First-principles data

Task: estimate the DFT-HSE06 result for ordered Hg0.5Cd0.5Te (P-4m2, No. 115).
Answer: theoretical band-gap energy 0.72 eV